DFT results

With DFT-r2SCAN, we obtain for N substituting for C at the C core of a 30° Shockley partial in cubic SiC [F-43m, #216] (Burgers vector 1/6⟨112⟩, line along ⟨110⟩, glide plane (111), core structure: glide set, with its core atoms paired along the line, one defect per 12.3 Å of line) a dNN(N) at the dislocation core, q = 0 of 1.75 Å, a net atomic charge of N at the dislocation core from Löwdin population analysis, charge state 0 of -0.98 e, a Hirshfeld μ(N), core site, charge state 0 of 0.02 μ_B, a distance from the dislocation core center to the most stable site, q = 0 of 0.5 Å and a Voronoi excess volume, before segregation, of its most favourable core site at charge 0 of -4.2 %.